Computed values

crystal	system	theory	remark	interatomic distance from the attacked Sn center to the leaving-group O [angstrom]	d(Sn–Br) between the attacked atom and the Br from the molecule [angstrom]	r(Br_mol···H_transferred) [angstrom]	distance between the leaving O and the transferred H [angstrom]
amorphous SnO₂ network	reaction Sn-O + HBr → Sn-Br + H-O of one molecule with one Sn-O bond, reaction product for a single bond of length 2.23 Å selected for low TS energy, target Sn bound to 6 O, departing O bound to 3 Sn at 99° and 147° from the bond	r2SCAN+rVV10	a learned potential made the glass; other bonds change too; the molecule splits at another bond first	2.74	2.69	3.31	0.99